Computed values

## CrNa2Se4Zr (#10)
HSE06 results
calculated band gap Eg: 0.00 eV

## K3CrBrF6 (Pbam)
r2SCAN+U results
F 2p orbital occupancy per atom: 5.6
occupied F 2p band center relative to the valence band maximum: -2.99 eV

## Au7Cu5Sn (#44)
r2SCAN results
D(EF) with spin-orbit interaction: 0.28 per eV per atom

## MnPd4Au (Cmmm)
r2SCAN results
largest local spin moment inside an integration sphere: 4.25 μ_B

## FMoO (#156)
r2SCAN+U+rVV10 results
Mo–O nearest-neighbor distance: 2.07 Å
Mo–F nearest-neighbor distance: 2.18 Å

## NiSiY (#62)
r2SCAN results
average interband ε₂ between 800 and 2500 nm: 19

## Sc4Sn3 (I-43d)
r2SCAN results
D(EF) with spin-orbit interaction: 0.18 per eV per atom

## MnNi5Zn4 (P4/mmm)
r2SCAN results
formation energy from the elements: -0.25 eV/atom

## Ga2O5Zn2 (#160)
GW (G0W0 from r2SCAN) results
calculated band gap Eg: 3.55 eV

## Rb2EuMgSb2 (P-4m2)
r2SCAN+rVV10 results
Eu–Sb nearest-neighbor distance: 3.11 Å
Mg–Sb nearest-neighbor distance: 3.11 Å
Rb–Sb nearest-neighbor distance: 3.75 Å

## Li2O9S2V (#108)
r2SCAN+U results
magnitude of CQ(V): 7.42 MHz
V NQR frequency ν_NQR (highest line): 1.59 MHz
principal EFG component Vzz at the S site: -3.07 ×10²¹ V/m²
asymmetry parameter of the electric field gradient at S: 0.40
magnitude of CQ(S): 5.15 MHz
S NQR frequency ν_NQR (highest line): 2.64 MHz

## Ba3MgMo2O9 (#5)
r2SCAN+U results
n-type DOS effective mass: 4.4 m0
effective density of states in the conduction band at 300 K: 2.3e+20 per cm³
ΔE to next CB (same spin): 0.43 eV
hole effective mass mp*: 3.5 m0
density of states effective mass of holes: 3.0 m0
effective valence band density of states (300 K): 1.3e+20 per cm³

## In6LaSc5 (#71)
r2SCAN results
La 5d orbital occupancy per atom: 2.6
centroid of the occupied La 5d PDOS (EF = 0): -2.12 eV
La 4f orbital occupancy per atom: 0.1
centroid of the occupied La 4f PDOS (EF = 0): -1.20 eV
Sc 3d orbital occupancy per atom: 1.8
centroid of the occupied Sc 3d PDOS (EF = 0): -1.61 eV

## Al3La2MgNi2 (#8)
r2SCAN results
remark: metallic, and in good metals electrons carry most of the heat
Pugh's ratio B/G: 2.14
longitudinal wave velocity: 4.60 km s⁻¹
transverse acoustic velocity: 2.47 km s⁻¹
mean sound velocity vm: 2.76 km s⁻¹
characteristic Debye temperature Θ: 301 K
κL,min: 0.71 W m-1 K-1

## CoLa2 (#166)
r2SCAN results
resistivity × MFP, worst axis: 17.2 ×10⁻¹⁶ Ω m²

## KDy(SO4)2·H2O (#14)
r2SCAN results
⟨q_Bader⟩(K): 0.91 e
⟨q_Bader⟩(Dy): 2.35 e
⟨q_Bader⟩(H): 0.64 e
⟨q_Bader⟩(S): 4.10 e
⟨q_Bader⟩(O): -1.41 e

## Li2NpO6Pm (#148)
r2SCAN results
basal-plane hole effective mass: 3.0 m0
c-axis hole effective mass: 4.0 m0

## Hf2IrSi2 (#71)
r2SCAN results
Hf 5d orbital occupancy per atom: 3.2
centroid of the occupied Hf 5d PDOS (EF = 0): -2.68 eV
Ir 5d orbital occupancy per atom: 8.0
centroid of the occupied Ir 5d PDOS (EF = 0): -3.83 eV
Si 3p orbital occupancy per atom: 2.9
centroid of the occupied Si 3p PDOS (EF = 0): -4.41 eV

## Al4Pd2Sr3 (#12)
r2SCAN results
remark: metallic, and in good metals electrons carry most of the heat
Pugh's ratio B/G: 2.23
longitudinal wave velocity: 4.30 km s⁻¹
transverse acoustic velocity: 2.28 km s⁻¹
mean sound velocity vm: 2.55 km s⁻¹
characteristic Debye temperature Θ: 257 K
κL,min: 0.57 W m-1 K-1

## La2RuB10 (Pbam)
r2SCAN results
second-order elastic constant C44: 116 GPa
second-order elastic constant C55: 114 GPa
second-order elastic constant C66: 202 GPa

## CaO6PdSe (#149)
r2SCAN shifted to the HSE06 gap results
direct-transition absorption onset at α = 1 × 10⁴ cm⁻¹: 3.62 eV
calculated E_onset − Eg: 0.18 eV
direct-transition absorption onset at α = 10 × 10⁴ cm⁻¹: 3.77 eV
α_direct at λ = 589 nm: 0.00 per μm
maximum theoretical PV efficiency for a 0.5-micrometer-thick absorber (direct absorption only): 0.9 %

## AgHfO5V (#15)
r2SCAN results
principal EFG component Vzz at the Ag site: -11.0 ×10²¹ V/m²
asymmetry parameter of the electric field gradient at Ag: 0.70
principal EFG component Vzz at the Hf site: -35.9 ×10²¹ V/m²
asymmetry parameter of the electric field gradient at Hf: 0.21
magnitude of CQ(Hf): 2927 MHz
Hf NQR frequency ν_NQR (highest line): 624 MHz

## Ba3LaSe4 (#65)
r2SCAN+rVV10 results
N(EF): 0.28 per eV per atom

## In3ScTe6Y2 (#12)
r2SCAN+rVV10 results
volume: 32.2 Å³ per atom